Calculated properties

With LAK, we obtain for WCoPt2 (space group Cmcm) a DOS within ~0.4 eV of E<sub>F</sub> of 0.659 states/eV per atom, a DOS spin polarization near E<sub>F</sub> of -18.28 % and a max. atomic spin moment m<sub>s</sub> of 2.108 μ_B.
Calculations on a neutral Mg<sub>i</sub> center in Zn<sub>3</sub>Cd<sub>2</sub>Mg<sub>2</sub>S<sub>7</sub> (space group No. 1) (28-atom simulation cell) with HSE06 yield a calculated largest energy gap near the Fermi level of 1.938 eV and a calculated highest occupied to lowest unoccupied eigenvalue gap of 1.938 eV.
With r²SCAN+rVV10, we obtain for FeV<sub>3</sub>Ti<sub>2</sub> (space group No. 166) a DOS within ~0.4 eV of E<sub>F</sub> of 1.026 states/eV per atom.
Calculations on Ti4C3N (space group Pm-3m) with LAK yield a DOS within ~0.4 eV of E<sub>F</sub> of 0.223 states/eV per atom.
With r²SCAN, we obtain for ordered PbS<sub>0.125</sub>Se<sub>0.875</sub> (space group No. 47) a unit cell dimension a of 4.348 Å, a cell parameter along the b axis of 8.699 Å and a unit-cell parameter c of 12.33 Å.
With LDA, we obtain for Co<sub>4</sub>Ir (space group No. 139) a DOS within ~0.2 eV of E<sub>F</sub> of 1.398 states/eV per atom, a DOS spin polarization near E<sub>F</sub> of -21.19 % and a max. atomic spin moment m<sub>s</sub> of 1.553 μ_B.
With r²SCAN, we obtain for the (100) surface plane of ordered LaP<sub>0.2</sub>As<sub>0.8</sub> (space group No. 71) (slab thickness = 8.6 Å) an ionisation energy of 3.52 eV.
With PBEsol, we obtain for a Zr<sub>Bi</sub> center in tetragonal zircon VBiO<sub>4</sub> (1/6 substitution) a total spin magnetic moment of the cell of 1 μ_B and a max. atomic spin moment m<sub>s</sub> of 0.154 μ_B.
With PBEsol, we obtain for the (110) surface plane of TlSr (space group No. 221) (slab thickness = 17.0 Å) a DOS within ~0.2 eV of E<sub>F</sub> of 0.702 states/eV per atom.
Calculations on a neutral O<sub>i</sub> center in LuLaCs<sub>2</sub>S<sub>4</sub> (space group No. 164) (32-atom cell, μ<sub>i</sub> = μ<sub>i</sub>(pure element)) with BEEF-vdW (remark: doubtful: it includes the strain energy of another functional's geometry) yield a defect formation enthalpy ΔH<sub>f</sub> of -0.87 eV.
Calculations on a (100) film of Pd8Ag (about 8 Å thick ({110} on the underlying cubic axes)) with PBEsol yield a unit cell dimension a of 3.900 Å, a cell parameter along the b axis of 8.250 Å, an average nearest-neighbor distance of 2.679 Å and a separation of the outermost nuclei along the surface normal of 6.741 Å.
Calculations on a (110) slab of Au<sub>2</sub>MnMg (~9 Å thick, outermost Mg replaced by Zn) with r²SCAN yield a WF of 4.53 eV.